Calculated properties

tetragonal CdKSb (space group P4/nmm), under biaxial strain of -1% in the (001) plane / DFT-LDA (remark: doubtful: the k-mesh, or the interpolation on it, may be too coarse) / lowest q = 0 optical phonon frequency ν_opt (minus sign if imaginary): 28.57 cm⁻¹